DFT results

According to PBEsol + a Boltzmann size-effect model, monoclinic cobalt monogermanide (space group C2/m) (orientation-averaged, single crystal, diffuse surface scattering (p = 0)) (remark: not checked against measurements; its bulk resistivity comes from a calculation that missed its lab check) has a square-wire resistivity at 295 K and 5 nm linewidth of 74.2 micro-ohm cm, a square-wire resistivity at 295 K and 10 nm linewidth of 53.1 micro-ohm cm, a square-wire resistivity at 295 K and 20 nm linewidth of 42.2 micro-ohm cm and a square-wire resistivity at 295 K and 50 nm linewidth of 35.7 micro-ohm cm.
At the r2SCAN + a Boltzmann size-effect model level, YCoSi₂ (space group Cmcm) (single-crystalline, (100) top surface, I ∥ [001], specularity parameter p = 0 at all surfaces) (remark: not checked against measurements; its bulk resistivity comes from a calculation that missed its lab check) shows a square-wire resistivity at 295 K and 5 nm linewidth of 26.2 micro-ohm cm, a square-wire resistivity at 295 K and 10 nm linewidth of 21.0 micro-ohm cm and a square-wire resistivity at 295 K and 20 nm linewidth of 18.3 micro-ohm cm.